{"formula": "F1 Fe1 O3 Se1 (010) surface", "sg": "P21/c", "case": "top layer F (out of O2F), then a half-occupied layer of Fe, Se, O, O2F, 2 O (out of O2F) and O, from the bulk band edges", "xc": "HSE06", "IP [eV]": 9.21}
{"formula": "Ge4 Sc5 (010) surface", "sg": "Pnma", "case": "top layer Ge, then Sc", "xc": "r²SCAN", "mean of the two principal surface stresses (tension positive) [N/m]": 1.1}
{"formula": "Sn(SCN)F", "sg": "Pnma", "case": "(011) surface, ending in S over C, from the bulk band edges", "xc": "HSE06", "IP [eV]": 6.31}
{"formula": "Rb2NaAl6F21", "sg": "C2", "case": "O on F's site, site 4c at 0.03 0.65 0.29", "xc": "r2SCAN with HSE06 band edges", "remark": "By its imaginary polar vibration the perfect crystal would distort at 0 K, and these numbers are for the undistorted form", "(1+/0) level relative to the valence band maximum [eV]": 1.47, "(1+/0) level's depth below the conduction band minimum [eV]": 8.10, "(0/1-) level relative to the valence band maximum [eV]": 4.33, "(0/1-) level's depth below the conduction band minimum [eV]": 5.23}
{"formula": "LaY3O6", "sg": "Ia-3", "case": "O migration by the vacancy mechanism, charge: -2, path: the easiest", "xc": "r2SCAN on a learned potential's paths", "migration barrier E_m [eV]": 0.71}
{"formula": "chalcopyrite GaAs0.5P0.5", "case": "hydrogen in an interstitial position (H(i))", "xc": "r2SCAN with HSE06 band edges", "(1+/1-) level relative to the valence band maximum [eV]": 1.04, "(1+/1-) level's depth below the conduction band minimum [eV]": 1.02}
{"formula": "Br4 K1 Tl1 (101) surface", "sg": "Pnna", "case": "top layer Br, then Tl, Br, Br, Br and K, from the bulk band edges", "xc": "HSE06", "conduction band minimum below the vacuum level [eV]": 5.77}
{"formula": "S1 Se1 Si1", "sg": "P21/c", "case": "phosphorus incorporated on the silicon sublattice (PSi)", "xc": "r2SCAN+rVV10 with HSE06 band edges", "(1+/0) level relative to the valence band maximum [eV]": 1.92, "(1+/0) level's depth below the conduction band minimum [eV]": 1.78, "(0/1-) level relative to the valence band maximum [eV]": 2.05, "(0/1-) level's depth below the conduction band minimum [eV]": 1.64}
{"formula": "LiBH4·H2O", "sg": "P21/c", "xc": "r2SCAN+rVV10", "closest H–O contact distance [Å]": 0.97, "closest H–B contact distance [Å]": 1.22, "closest Li–H contact distance [Å]": 1.96}
{"formula": "Bi2 O5 Sr2", "sg": "P21/m", "case": "lithium incorporated on the strontium sublattice (LiSr), Wyckoff site 2e at 0.11, 0.25, 0.15, growth conditions giving the lowest defect formation energy", "xc": "r2SCAN with HSE06 band edges", "remark": "further charges may be stable", "formation energy at the VBM for charge state 0 [eV]": 2.06, "formation energy at the VBM for charge state -1 [eV]": 3.36}
{"formula": "C1 Ho2 N6 Si4", "sg": "P21/c", "case": "holmium monovacancy (VHo), Wyckoff site 4e at 0.17, 0.07, 0.91, growth conditions giving the lowest defect formation energy", "xc": "r2SCAN with HSE06 band edges", "formation energy (E_F = E_g/2) [eV]": 4.19}
{"formula": "O8 Sn1 Sr1 V2", "sg": "C2/c", "case": "molybdenum incorporated on the vanadium sublattice (Mo(V))", "xc": "HSE06", "(1+/0) level relative to the valence band maximum [eV]": 4.15, "(1+/0) level's depth below the conduction band minimum [eV]": 0.71, "(0/1-) level relative to the valence band maximum [eV]": 4.47, "(0/1-) level's depth below the conduction band minimum [eV]": 0.39}
{"formula": "Ba3InSe4Br", "sg": "I4/mcm", "case": "Se vacancy", "xc": "DD-RSH-CAM", "(2+/0) level relative to the valence band maximum [eV]": 1.78, "(2+/0) level's depth below the conduction band minimum [eV]": 1.95}
{"formula": "m-HfO2", "case": "carbon–fluorine complex (C(O)–F(i))", "xc": "PBE0", "remark": "C_O–F_i(+1) can rearrange into a lower defect; C_O–F_i can rearrange into a lower defect", "metastable (2+/1+) level relative to the valence band maximum [eV]": 3.23}
{"formula": "Li1 O3 Ta1", "sg": "R3c", "case": "argon interstitial migration, rhombohedral, neutral", "xc": "r²SCAN", "E_m (3D) [eV]": 2.43}
{"formula": "Ba4 O8 Rh1 Sb1", "sg": "Cmmm", "case": "native oxygen interstitial (O(i))", "xc": "r2SCAN with HSE06 band edges", "remark": "further charges may be stable", "(0/2-) level relative to the valence band maximum [eV]": 1.84, "(0/2-) level's depth below the conduction band minimum [eV]": 0.00}
{"formula": "As2 C2 Cr1 Ti3 (10-10) surface", "sg": "P3m1", "case": "top layer As (out of Ti2As), then TiCr (out of TiCrAs) and 2 C", "xc": "r²SCAN", "work function [eV]": 4.71}
{"formula": "Se1 Zn1", "case": "chlorine–indium complex (ClSe–InZn)", "xc": "HSE06", "(2+/0) level relative to the valence band maximum [eV]": 1.62, "(2+/0) level's depth below the conduction band minimum [eV]": 0.80}
{"formula": "Ag1 Ga1 Sr1 (0001) surface", "sg": "P-6m2", "case": "top layer a half-occupied layer of Sr, then AgGa", "xc": "r²SCAN", "mean of the two principal surface stresses (tension positive) [N/m]": 0.5}
{"formula": "Hf3GeO8", "sg": "I-42m", "case": "self-trapped electron", "xc": "r²SCAN", "stabilisation energy of the self-trapped state [eV]": 0.90, "E_c − E_t [eV]": 2.57, "distortion energy E_dist [eV]": 1.67, "hopping barrier [eV]": 0.70}
{"formula": "YV0.75Fe0.25O3", "sg": "Pnma", "case": "random mixed crystal", "xc": "r2SCAN+U", "mean nearest-neighbour V–O distance [Å]": 2.01, "mean nearest-neighbour Fe–O distance [Å]": 2.03}
{"formula": "antimonselite (Sb2Se3)", "case": "nitrogen incorporated on the selenium sublattice (NSe), 4c site (0.37, 0.25, 0.55)", "xc": "HSE06", "(3+/2+) level relative to the valence band maximum [eV]": 0.14, "(3+/2+) level's depth below the conduction band minimum [eV]": 1.30, "(2+/1-) level relative to the valence band maximum [eV]": 0.34, "(2+/1-) level's depth below the conduction band minimum [eV]": 1.10}
{"formula": "Dy1 Ni1 P1 (10-10) surface", "sg": "P63/mmc", "case": "top layer 0.5 Dy (out of 2 Dy), then Ni (out of NiP), P (out of NiP), 1.5 Dy (out of 2 Dy) and NiP", "xc": "r²SCAN", "surface energy per unit area [J m⁻²]": 1.95}
{"formula": "δ-TaN", "sg": "Fm-3m", "case": "neutral Ta vacancy, Ta-rich", "xc": "r²SCAN", "remark": "Another defect let the crystal relax to a form that is 58 meV per atom lower, so the crystal is unstable at 0 K, and these numbers are for the undistorted form", "defect formation energy (no ionic relaxation) [eV]": -1.26, "change in total magnetization [μB]": 0.0}